## gaseous Sn(allyl)Cl3⁺, doublet, cation of: (allyl)trichlorotin
ωB97X-D3(BJ) results
largest Cl-Sn-allyl angle: 126 degrees

## amorphous In-Ga oxide (In:Ga = 1:2), O atom (bonded to 3 Ga at 1.85 to 1.91 Å), defect-free, quenched sample 8
r2SCAN with semicore states results
remark: such values missed their lab check; a learned potential made the glass
NQCC C_Q for ¹⁷O: 6.10 MHz

## 4H-SiC(0001), with one OH on each top Si atom, band of the Si-O stretch of OH bonded to Si (the lower in wavenumber of 2 such; 6 modes per cell) at the reacting site before the step O-H* + Hf(NMe2)4 → O-Hf(NMe2)3* + HNMe2, 1.0 nm² cell
r2SCAN+rVV10 results
remark: an idealized termination
intensity-weighted average harmonic wavenumber: 856 cm^-1
harmonic frequency of the deuterated isotopologue (D replacing H): 854 cm^-1

## W(110), with half a layer of O in threefold hollows (2×1), recoil ejection of O from the surface, kick 50° from the outward normal at a random open azimuth to the O atom, which has 3 O-W bonds to the surface and is outermost, 1.13 nm² cell at 0 K, one trajectory after a recoil of 9.075 eV
r2SCAN molecular dynamics results
increase in potential energy at t = 8.17 fs: 2.66 eV
increase in potential energy at t = 20.85 fs: 6.03 eV
increase in potential energy at t = 38.23 fs: 7.42 eV
increase in potential energy at t = 60.04 fs: 7.83 eV
increase in potential energy at t = 77.02 fs: 7.58 eV
increase in potential energy at t = 97.14 fs: 8.01 eV

## beta-Si3N4 (space group P63/m), Fe on Si's site, in its lowest form at each charge
DD-r2SCAN results
remark: not checked against measurements
(2-/1-) double acceptor level above the valence band: 4.42 eV
∂(ε(-1/-2) − E$_{VBM}$)/∂P: 17 meV/GPa
d(E$_{C}$ − E$_{T}$)/dp, -1/-2 level: -3 meV/GPa

## amorphous oxide with a metal composition of In:Ga:Zn = 1:4:1, Ga atom (neighbours O at 1.81, 1.85, 1.86 and 1.89 Å; nearest metal In at 2.94 Å; 2.14 Å from the defect) at an O vacancy (charge +2; the missing O was bonded to 2 Ga and 1 Zn; nearest metals Ga at 2.1 Å, Ga at 2.4 Å, Ga at 2.8 Å, Ga at 3.0 Å and Zn at 3.2 Å)
r2SCAN ΔSCF results
remark: not checked against measurements; a learned potential made the glass; without the cell's charged background, about 0.2 eV higher per unit of positive charge
Ga 2p chemical shift in binding energy, referenced to the average of all Ga sites in the defect-free film: 0.34 eV

## interstitially incorporated Ag in amorphous InGaZnO$_{4}$, most stable site in each amorphous cell, cell-averaged
HSE06 on r2SCAN geometries results
remark: not checked against measurements; a learned potential made the glass
(1+/2+) double donor level above the valence band: 0.96 eV

## zinc-blende ZnSe, Ge substituting for Zn (GeZn), total magnetic moment 0 μB for q = +2 and 1 μB for q = +1
HSE06 hybrid DFT results
remark: such values missed their lab check
full width at half maximum of the emission band at 0 K for electron capture at charge +2: 0.27 eV
FWHM at 0 K of the luminescence from hole capture by a centre of charge +1: 0.24 eV

## reaction AlCpCl* → AlCl* + (Cp)* on Al/Ru-terminated RuAl(110)
RPBE//rev-vdW-DF2 results
remark: this method puts whole depositions too far uphill; an adsorbate's ring lies on the surface, and has nearly left its metal
energy change of the surface reaction, each species adsorbed on its own: -0.42 eV

## wurtzite gallium nitride, Fe–Sc complex (FeGa–ScGa), charge +1, spin 2, about C1 symmetry, nucleus: Ga with 4 N at 1.93 to 1.99 Å, 3.19 Å from the atom with the most spin
r2SCAN on HSE06 geometries results
⁶⁹Ga quadrupole coupling constant: 14.3 MHz
integrated spin magnetization in the atom's Voronoi volume: 0.013 electrons

## interstitially incorporated Hf in amorphous Ta$_{40}$W$_{35}$Si$_{25}$, seeded in the largest open-volume sites and relaxed, site-averaged
r2SCAN meta-GGA results
remark: not checked against measurements; a learned potential made the glass
dissolution energy relative to bulk Hf: 1.63 eV

## amorphous InGaZnO$_{4}$ slab bearing 6.9 OH per square nanometer of surface, band of the wag of SiH2 bonded to two O (mixed with the antisymmetric Si-O stretch of O bonded to Ga and Si; one mode per cell) at the reacting site after the step O-H* + O-SiH2(NEt2)* → (O)2SiH2* + HNEt2 (earlier: SiH2(NEt2)2 binds at O-H and loses NEt2 as HNEt2), slab model with a cell area of 1.2 nm²
r2SCAN+rVV10 results
remark: one small patch, and a learned potential made the glass; the product may have lower forms
proportion of the band due to the named motion: 54 %

## O vacancy with extra NH, near the a-HfO$_{2}$/a-In$_{2}$O$_{3}$ interface, z = 1.0 Å into amorphous HfO$_{2}$, with z = 0 at interface 1
r2SCAN meta-GGA results
remark: one site in one model; a lower structure may be missing; the passivant doesn't stay bonded at the defect; the defect moves or rebonds away from this site; a nearby site is lower; a lower state of another sort isn't counted; includes a wider rearrangement of the stack; its depth differs with its charge; not checked against measurements
passivation reaction energy (negative if exothermic) exchanging atoms with N$_{2}$ molecules and H$_{2}$ molecules, Fermi level at mid-gap of amorphous In$_{2}$O$_{3}$: -0.34 eV
ΔE for passivation by NH$_{3}$ with H$_{2}$ released, negative if exothermic, E$_{F}$ at mid-gap of a-In$_{2}$O$_{3}$: 0.65 eV

## an extra C atom in amorphous Mo2C, in one cell, at the highest saddle of the easiest endless path, with nearby atoms C 1.41, Mo 2.05, Mo 2.07, Mo 2.08, Mo 2.60 Å away
r2SCAN meta-GGA results
remark: a learned potential made the glass
net Bader charge of the carbon atom: -0.61 e
approximate volume change per added C atom: 5.9 Å3
largest shift in a host atom's position (one carbon atom): 0.60 Å

## wurtzite BeO, stress-free, lowest unconstrained path found for polarization reversal in 48 formula units
DFT (PBEsol) results
remark: not checked against measurements
barrier height for polarization switching: 60.2 meV per formula unit

## transition state for the protolysis reaction RhF$_{6}$ + CH$_{3}$CH(CH$_{3}$)OH → Rh(CH$_{3}$CH(CH$_{3}$)O)F$_{5}$ + HF in the gas phase, doublet reaction channel
ωB97X-D3(BJ) results
remark: spin-contaminated
Rh-F distance (breaking bond): 2.20 Å
MBO of the breaking Rh–F bond: 0.28
H-O distance (breaking bond): 2.09 Å
MBO of the breaking H–O bond: 0.00
length of the forming Rh–O bond: 2.35 Å
Mayer bond index for the forming Rh-O bond: 0.33